DFT results

With r2SCAN meta-GGA, we obtain for BaAu$_2$GeS$_4$ (space group C222$_1$) (at 300 K) a lattice thermal conductivity of 1.0 W/(m K), an isotopically pure lattice thermal conductivity of 1.0 W/(m K), a lattice thermal conductivity in 100 nm grains of 0.77 W/(m K), a lattice thermal diffusivity of 0.65 mm²/s, an isochoric heat capacity of 1.53 MJ/(m³ K) and a heat capacity weighted anharmonic linewidth percent of frequency of 3.0.